Task: estimate the r²SCAN+rVV10 result for CsLa2AgSe4 (space group Cmcm, orthorhombic).
Answer: shortest Ag–Se distance 2.63 Å, shortest La–Se distance 2.99 Å and shortest Cs–Se distance 3.47 Å

Experiment gives K2PbCu(NO2)6 (Fm-3) a refractive index of 1.8 (at 589 nm).
Task: estimate the r²SCAN shifted to the HSE06 gap result for K2PbCu(NO2)6 (space group Fmmm).
Answer: refractive index extrapolated to infinite wavelength 1.81, high-frequency dielectric constant 3.27, optical constant n at 589 nm 1.92, double refraction at long wavelengths 0.119, refractive-index anisotropy at 589 nm 0.226 and photon energy at which the direct absorption coefficient reaches 1 μm⁻¹ 2.31 eV

Q: What does r2SCAN meta-GGA give for Mg2MoO4(SeO3) (space group P21, monoclinic)?
A: The hole mass 20° off the ab-plane normal is 1.5 m₀, the b-axis hole mass mh,b is 3.9 m₀ and the m* of holes at 20° from the a-axis is 4.5 m₀.

Q: What does r2SCAN meta-GGA give for C3H5N2O4PZn (space group P21/c)?
A: The non-SOC r2SCAN band gap is 5.10 eV.

Task: estimate the r2SCAN meta-GGA result for La2FeAuC (space group P4/mmm, tetragonal).
Answer: total magnetic moment per atom 0.00 μ_B/atom

Task: estimate the r2SCAN meta-GGA result for SrMg3Ir (space group P4/nmm).
Answer: Ir 5d orbital occupancy per atom 8.9 and normalized first moment of the occupied Ir 5d projected density of states about EF -2.31 eV

Task: estimate the r²SCAN+U result for Sr3MnO5 (space group I4/mcm).
Answer: B/G 1.87, longitudinal elastic wave velocity (vl) 5.56 km s⁻¹, transverse elastic wave velocity vt 3.10 km s⁻¹, mean acoustic wave velocity 3.45 km s⁻¹, Debye temp. 419 K and amorphous limit of the lattice thermal conductivity 1.1 W/m-K

Task: estimate the r²SCAN+rVV10 result for LaAuSe (space group P4/nmm, tetragonal).
Answer: modulus of rigidity 19.5 GPa, E 53.9 GPa, Poisson ratio 0.38, density 9.07 g/cc, bulk modulus B 76.5 GPa and Ranganathan–Ostoja-Starzewski anisotropy index 1.3

Q: What does r2SCAN meta-GGA give for Na4TiO4 (space group P-1)?
A: The modulus of rigidity is 29.3 GPa, the E is 75.3 GPa, the Poisson ratio is 0.28, the density is 2.70 g/cc, the bulk modulus B is 57.7 GPa and the Ranganathan–Ostoja-Starzewski anisotropy index is 0.38.

Q: What does r²SCAN+U give for AgNiCo3O8 (space group C2/m, monoclinic)?
A: The volume dependence of the magnetic moment, ∂ln m/∂ln V is 0.02 and the bulk modulus B is 80.9 GPa.

Q: What does r2SCAN meta-GGA give for Y6SnGe2S3 (space group C2/m)?
A: The Y 4d partial density of states at the Fermi level per eV per Y atom is 0.27, the Sn 5s partial density of states at the Fermi level per eV per Sn atom is 0.001, the Sn 5p partial density of states at the Fermi level per eV per Sn atom is 0.43, the Ge 4s partial density of states at the Fermi level per eV per Ge atom is 0.001, the Ge 4p partial density of states at the Fermi level per eV per Ge atom is 0.23 and the S 3p partial density of states at the Fermi level per eV per S atom is 0.040.

Task: estimate the r2SCAN meta-GGA result for TiMnRhAl (space group I-4m2, tetragonal).
Answer: calculated Eg^dir 0.16 eV